DFT results

1. YAu2Ga2 (space group I4/mmm, #139), Zn substitutional on Ga, 1-in-10 replacement: mBEEF (remark: doubtful: it includes the strain energy of another functional's geometry) substitutional energy 0.3 eV
2. NbCr4Ga (space group F-43m, #216), Si substitutional on Ga, 1-in-4 replacement: AM05 substitutional energy -0.4 eV
3. delta′-Ti2N (space group I41/amd), Se substituting for N, 1 in 10: HSE06 substitutional energy 5.1 eV
4. cubic pyrochlore Ca2Ta2O7, Si substitutional on O (next to 4 Ca), 1-in-28 replacement: SevenNet-0 (machine-learned potential) substitutional energy 9.2 eV
5. AgCNS (space group Pnnm, #58), Ge substitutional on N, 1-in-8 replacement: r2SCAN+D3(BJ) (remark: doubtful: it includes the strain energy of another functional's geometry) substitutional energy 3.3 eV
6. HfRuGa5 (space group P4/mmm, #123), W substitutional on Hf, 1-in-4 replacement: HSE06 substitutional energy 3.1 eV
7. Cs3HSe2O8 (space group C2/m), Rb substituting for Cs (9-fold site), 1 in 6: SOGGA (remark: doubtful: it includes the strain energy of another functional's geometry) substitutional energy 0.2 eV
8. orthorhombic CuGeO3, Li substitutional on Ge, 1-in-6 replacement: r2SCAN+rVV10 (remark: not the ground state) substitutional energy 3.2 eV
9. In7AsSb6 (space group I-4m2, #119), Cd substitutional on In (site 2 of 4), 1-in-14 replacement: LDA (remark: doubtful: it includes the strain energy of another functional's geometry) substitutional energy 0.5 eV
10. LaY4Ag (space group P4/mmm, #123), Cd substitutional on Ag, 1-in-4 replacement: LDA (remark: doubtful: it includes the strain energy of another functional's geometry) substitutional energy -0.1 eV
11. Ca2Au2PSb (space group P3m1, #156), Bi substitutional on Sb, 1-in-9 replacement: r2SCAN+SOC substitutional energy 0.9 eV
12. chalcostibite CuSbS2 (space group Pnma, #62), Si substitutional on S (3-fold site), 1-in-16 replacement: r2SCAN (remark: doubtful) substitutional energy 2.5 eV
13. HfZrCS (space group P-3m1), Se substituting for S, 1 in 8: SG4 (remark: doubtful: it includes the strain energy of another functional's geometry) substitutional energy 0.7 eV
14. TiFeO4 (space group I-4m2, #119), Co substitutional on Fe, 1-in-5 replacement: HSE06 substitutional energy 1.4 eV
15. bcc Cr, vanadium at a substitutional site, 1-in-32 replacement: PET-OMat-S (machine-learned potential) substitutional energy -0.3 eV
16. Sc3SnN2 (space group P63/mmc, #194), O substitutional on N, 1-in-12 replacement: LDA (remark: doubtful: it includes the strain energy of another functional's geometry) substitutional energy -2.0 eV